Computed values

As4Ir3La2Ni in #115
functional: r2SCAN
theoretical band gap: 0.00 eV